Simulation summary

According to DFT (PBEsol), a (1 0 0)-oriented surface of tetragonal BaZn2AsSb in P4/nmm, no. 129 (9.7 Å film) has a surface energy per unit area of 0.54 J/m^2.
At the r2SCAN meta-GGA level, a (0 0 1)-oriented surface of orthorhombic Mg3MoN3 in Cmcm, no. 63 (4.4 Å film) shows a mean distance to the closest neighbouring atom of 2.000 angstrom, a slab thickness between the outermost nuclei of 2.491 angstrom and a shortest interatomic contact of 1.915 angstrom.
According to r2SCAN meta-GGA, a (10-10)-oriented surface of hexagonal FePt2 in P6_3/mmc, no. 194 (14.9 Å film) has a surface energy per unit area of 1.78 J/m^2.
According to r2SCAN meta-GGA, the (110) surface of Fe3Co2 in P4/mmm (5.9 Å film) has a net magnetization of 2.46 Bohr magnetons per atom.